DFT results

Q: What does PBEsol give for LiHfIrSn [F-43m]?
A: The compression modulus is 156 GPa.

Task: estimate the PBEsol result for ZrIrCuIn [F-43m].
Answer: compression modulus 170 GPa

Q: What does PBEsol give for BeS$_4$Te$_2$Zn$_5$ [P3m1, #156]?
A: The compression modulus is 68 GPa.

Q: What does PBEsol give for Fe8SbAs2P [Imm2]?
A: The compression modulus is 157 GPa.

Q: What does LDA give for BiNbRu [F$\bar{4}$3m, #216]?
A: The compression modulus is 177 GPa.

Q: What does EAM (force field) give for NiPd$_2$ [I4/mmm, #139]?
A: The compression modulus is 169 GPa.

Q: What does PBEsol give for AlIn$_3$PSb$_3$ [Amm2, #38]?
A: The compression modulus is 50 GPa.

Task: estimate the PBEsol result for Ni$_2$O$_7$PV [Cm, #8].
Answer: compression modulus 140 GPa

Task: estimate the PET-OMat-S (machine-learned potential) result for HfPdZnZr [P4mm, #99].
Answer: compression modulus 114 GPa

Q: What does PBEsol give for Al$_3$IrRh$_2$ [P4/mmm, #123]?
A: The compression modulus is 224 GPa.

Q: What does MACE-MPA-0 (machine-learned potential) give for Cu4AgIn [Cmmm]?
A: The compression modulus is 108 GPa.

Task: estimate the MACE-MPA-0 (machine-learned potential) result for CsHI$_2$ [I4/mcm, #140].
Answer: compression modulus 9 GPa

Q: What does PET-OMat-S+D3(BJ) (machine-learned potential) give for BeS$_3$SeZn$_3$ [R3m, #160]?
A: The compression modulus is 77 GPa.

Task: estimate the HSE06 result for CdClI$_2$ [C2, #5].
Answer: compression modulus 3 GPa

Task: estimate the PBEsol result for Mg3BeSe2Te2 [R3m].
Answer: compression modulus 46 GPa

Q: What does PBEsol give for MoFe2Rh [I4/mmm]?
A: The compression modulus is 142 GPa.

Q: What does PBEsol give for Mo2RuNi [Pmm2]?
A: The compression modulus is 282 GPa.

Q: What does HSE06 give for GaSc$_2$Si$_2$ [P4/mbm, #127]?
A: The compression modulus is 102 GPa.

Task: estimate the PET-OMAD-S (machine-learned potential) result for BaSr2La [P4/mmm] (remark: doubtful: it relaxed to a cell whose proportions differ from the given one's by over 8%).
Answer: compression modulus 13 GPa

Task: estimate the PBEsol result for ScGaIn2S6 [Pm].
Answer: compression modulus 34 GPa

Q: What does GFN1-xTB (tight binding) give for Ge$_4$Si$_7$Sn [P3m1, #156]?
A: The compression modulus is 76 GPa.

Q: What does HSEsol give for Co$_3$Fe$_2$Sn [P$\bar{3}$m1, #164]?
A: The compression modulus is 188 GPa.

Q: What does HSE06+D3(BJ) give for monoclinic ordered Al$_{0.25}$In$_{0.5}$Ga$_{0.25}$Te$_{0.5}$Se$_{0.25}$S$_{0.25}$ [Cm]?
A: The compression modulus is 30 GPa.

Q: What does PET-MAD-S 1.6 (machine-learned potential) give for WRuN2 [P3m1] (remark: doubtful: it relaxed to a cell whose proportions differ from the given one's by over 8%)?
A: The compression modulus is 268 GPa.